First-principles data

r2SCAN meta-GGA predicts that the (10-10) surface of CdZn4S5 in P3m1 (ending in Zn5S5 over Cd2Zn3S5, from the bulk band edges) has a conduction band minimum below the vacuum level of 4.15 eV.
r2SCAN meta-GGA predicts that a (1 1 0)-oriented surface of NaCl-type dysprosium phosphide (top layer DyP, then DyP) has an electron work function of 3.85 eV.
r²SCAN+rVV10 with HSE06 band edges predicts that a H interstitial defect (Hᵢ) in Al₂InAs₃ in Cc, No. 9 (in the growth that favours it most) has a formation energy with the Fermi level at midgap of 1.93 eV.
r²SCAN+U gives a (0 0 1)-oriented surface of KNiGa₂(PO₄)₃·2H₂O in C2/c, No. 15 (top layer O, then a half-occupied layer of H and OH, from the bulk band edges) a VBM depth below vacuum of 7.97 eV.
r²SCAN+rVV10 with HSE06 band edges gives F on Te's site in Ag2Ga2Te3Se in C2 (site 2a at 0 0.71 0) a (1+/1−) transition level above the valence band of 0.74 eV and a (1+/1−) transition level below the conduction band of 0.52 eV.
r²SCAN with HSE06 band edges gives C replacing O (C_{O}) in SmSeO₃Cl in Pnma, No. 62 (site 4c at 0.25 0.25 0.81) (remark: further charges may be stable) a PL FWHM (300 K, hole capture, initial charge 0) of 0.58 eV.
HSE06 hybrid DFT predicts that a (0 1 0)-oriented surface of uranyl hydroxide (UO₂(OH)₂) in Cmce, No. 64 (top layer OH, then O, from the bulk band edges) has a VBM depth below vacuum of 7.70 eV.
r2SCAN meta-GGA predicts that paired Al-on-Ni and Ni-on-Al antisites in Al₂NiSc in Cmcm, No. 63 (charge: 0) has a swap energy ΔE_swap for two nearby atoms of 1.81 eV.
r2SCAN meta-GGA predicts that the (111) surface of full-Heusler Ni2HfSn in Fm-3m (ending in Ni over Sn) has an electron work function of 4.07 eV.
r2SCAN meta-GGA gives the (111) surface of NbSi in Cmcm (ending in Si over Nb) an out-of-plane displacement of outer silicon atoms (positive away from the slab centre) of 0.11 Å.
r2SCAN meta-GGA predicts that a configurationally random alloy of Er₀.₂₅Gd₀.₇₅VO₄ in I4₁/amd, No. 141 has an enthalpy of formation of -3.27 eV atom⁻¹.
HSE06 hybrid DFT gives the B–Be complex (B_{Ga}–Beᵢ) in α-gallium nitride a (2+/0) transition level above the valence band of 2.87 eV and a (2+/0) transition level below the conduction band of 0.32 eV.
r²SCAN with HSE06 band edges gives Ga replacing Ge (Ga_{Ge}) in GeNb₂O₆ in Cc, No. 9 a PL FWHM (300 K, hole capture, initial charge -1) of 0.62 eV.
HSE06 hybrid DFT predicts that the Al–Y complex (Al_{Si}–Y_{Hf}) in hafnium silicate (HfSiO₄) in I4₁/amd, No. 141 (remark: the host may rearrange around Al_Si–Y_Hf(+1); shallow levels aren't counted) has a most positive stable net charge of 1 e.
r2SCAN meta-GGA gives a configurationally random alloy of Zr₀.₃₇₅Hf₀.₆₂₅O₂ in Pbca, No. 61 a volume per atom of 11.1 Å³ per atom.
r²SCAN+rVV10 predicts that a neutral vacancy on the Se sublattice (V_{Se}) in AlHg₂CuSe₄ in I-4, No. 82 (Se-rich) (remark: ends as Hg on Se's site beside a vacancy of Hg) has an E_form of 2.10 eV.